formula; space group; case; functional; Pt–N nearest-neighbour bond length for charge +2 [angstrom]; Pt–N nearest-neighbour bond length for charge +1 [angstrom]; Pt–N nearest-neighbour bond length for charge 0 [angstrom]; Pt–N nearest-neighbour bond length for charge -1 [angstrom]; Pt–Si nearest-neighbour bond length for charge -2 [angstrom]; Pt–Si nearest-neighbour bond length for charge -4 [angstrom]
alpha-trisilicon tetranitride; P31c; interstitial Pt atom (Ptᵢ); r2SCAN; 2.14; 2.18; 2.15; 2.31; 2.35; 2.36